Simulation summary

MnSnSe3 (No. 146), under uniaxial strain of -1% in the [0001] direction / WC / DOS near EF (about ±0.2 eV): 0.417 states/eV per atom / near-EF spin polarization: 15.08 % / largest on-site spin moment: 4.035 μ_B
WTiSSe3 (No. 156) / LDA / DOS near EF (about ±0.2 eV): 0.233 states/eV per atom
WReS4 (No. 187), under 2 GPa pressure / r2SCAN / DOS near EF (about ±0.2 eV): 0.565 states/eV per atom
MnFeGe (No. 194), biaxial ε∥ = +1%, (0001) plane / PBEsol / DOS near EF (about ±0.2 eV): 0.817 states/eV per atom / near-EF spin polarization: 1.17 % / largest on-site spin moment: 2.256 μ_B / strain energy: 3.715 meV atom⁻¹ / ⟨σ∥⟩ (tension positive): 4.902 GPa
NbMoRu6 (No. 123), biaxial ε∥ = +1%, (001) plane / LAK / DOS near EF (about ±0.2 eV): 0.997 states/eV per atom
PbNbO3 (Pm-3m) / r2SCAN / DOS near EF (about ±0.2 eV): 0.381 states/eV per atom
zirconium ditelluride (No. 164), ε_biax = +2% in the (0001) plane, all other strains zero / LDA / DOS near EF (about ±0.2 eV): 0.306 states/eV per atom / mean Fermi velocity ⟨vF⟩: 4.782 10⁵ m/s / strain energy: 7.056 meV atom⁻¹ / ⟨σ∥⟩ (tension positive): 1.976 GPa
CuSe3 (No. 123) / PBEsol (remark: doubtful) / DOS near EF (about ±0.2 eV): 0.359 states/eV per atom
rock-salt indium nitride (No. 225) / optB86b-vdW / DOS near EF (about ±0.2 eV): 0.021 states/eV per atom
Ti4C3N (No. 221), using the Hf4C3N cell parameters / PBE / DOS near EF (about ±0.2 eV): 0.288 states/eV per atom / Hill shear modulus: 96.60 GPa / E_VRH: 216.7 GPa / elastic stiffness coefficient c11: 166.4 GPa / elastic stiffness coefficient c12: 59.87 GPa / elastic stiffness coefficient c44: 143.8 GPa
WMoN2 (No. 164), [1-100]–[0001] shear strain: +1.5% / revTPSS / DOS near EF (about ±0.2 eV): 0.430 states/eV per atom / mean Fermi velocity ⟨vF⟩: 7.444 10⁵ m/s
cubic perovskite SrNbO3 / PW91 (remark: doubtful) / DOS near EF (about ±0.2 eV): 0.236 states/eV per atom
Al4NAsSb2 (No. 160) / LDA / DOS near EF (about ±0.2 eV): 0.202 states/eV per atom
Fe5Ni (No. 166), ε_biax = +1.6% in the (11-20) plane, all other strains zero / PBE (remark: doubtful: the average over energy may be far from the value at the Fermi level itself, and can even change the other way) / DOS near EF (about ±0.2 eV): 0.915 states/eV per atom / near-EF spin polarization: -57.27 %
AlCoGeN (No. 187), under 1.5 GPa pressure / rev-vdW-DF2 / DOS near EF (about ±0.2 eV): 0.502 states/eV per atom
W2MoSi6 (Fmmm) / PBEsol (remark: doubtful) / DOS near EF (about ±0.2 eV): 0.080 states/eV per atom
Nb4AsP3 (No. 5) / LDA (remark: doubtful) / DOS near EF (about ±0.2 eV): 0.112 states/eV per atom
tantalum nitride (No. 194) / PBE / DOS near EF (about ±0.2 eV): 0.170 states/eV per atom / mean Fermi velocity ⟨vF⟩: 4.077 10⁵ m/s / unscreened plasma energy averaged over polarisation directions: 2.791 eV / in-plane Drude plasma frequency: 2.485 eV / ωp ∥ c: 3.318 eV / direction-averaged resistivity scaling figure of merit (ρ0λ): 28.98 10⁻¹⁶ Ω m²
CaF2-type cobalt disilicide, under uniaxial strain of -1.5% in the [110] direction / LDA / DOS near EF (about ±0.2 eV): 0.330 states/eV per atom / mean Fermi velocity ⟨vF⟩: 7.626 10⁵ m/s / strain energy: 1.628 meV atom⁻¹ / uniaxial normal stress (compression negative): -2.791 GPa
TiTa3 (No. 166), using the TiMo3 cell parameters / PW91 / DOS near EF (about ±0.2 eV): 1.377 states/eV per atom / mean Fermi velocity ⟨vF⟩: 4.534 10⁵ m/s
AuGaSe2 (P3m1) / LDA / DOS near EF (about ±0.2 eV): 0.308 states/eV per atom / mean Fermi velocity ⟨vF⟩: 3.443 10⁵ m/s
PtMoTe4 (No. 187) / LDA / DOS near EF (about ±0.2 eV): 0.456 states/eV per atom
ScGa3B3 (No. 160) / r2SCAN / DOS near EF (about ±0.2 eV): 0.309 states/eV per atom
Ti3Hf2C2N3 (No. 44), biaxial ε∥ = +1%, (001) plane / LAK / DOS near EF (about ±0.2 eV): 0.324 states/eV per atom
LaB6 (Pm-3m), +4.5% shear strain between [110] and [001] / r2SCAN / DOS near EF (about ±0.2 eV): 0.131 states/eV per atom / strain energy: 6.453 meV atom⁻¹ / shear stress σs: 4.457 GPa
Pb5C3Ge2 (No. 156) / LDA / DOS near EF (about ±0.2 eV): 0.285 states/eV per atom
Cd3S2Te (No. 164) / PBE / DOS near EF (about ±0.2 eV): 0.185 states/eV per atom
LaNdH6 (No. 166), biaxial ε∥ = -0.75%, (0001) plane / LDA / DOS near EF (about ±0.2 eV): 0.760 states/eV per atom / near-EF spin polarization: 97.07 % / largest on-site spin moment: 2.939 μ_B / strain energy: 0.890 meV atom⁻¹ / ⟨σ∥⟩ (tension positive): -1.703 GPa
Sc6RhTe2 (No. 189) / PBE / DOS near EF (about ±0.2 eV): 1.107 states/eV per atom
Mn5Cu3 (I4/mmm) / PBEsol (remark: not the ground state; doubtful) / DOS near EF (about ±0.2 eV): 1.082 states/eV per atom / near-EF spin polarization: 14.00 % / largest on-site spin moment: 2.293 μ_B
CoNi2GeAl2 (No. 99), under uniaxial strain of -2.4% in the [110] direction / PBE / DOS near EF (about ±0.2 eV): 0.452 states/eV per atom / near-EF spin polarization: -0.14 % / largest on-site spin moment: 0.611 μ_B / strain energy: 3.642 meV atom⁻¹ / uniaxial normal stress (compression negative): -4.024 GPa
RuCo (No. 221) / vdW-DF / DOS near EF (about ±0.2 eV): 1.719 states/eV per atom / mean Fermi velocity ⟨vF⟩: 3.164 10⁵ m/s / near-EF spin polarization: -51.07 % / largest on-site spin moment: 1.276 μ_B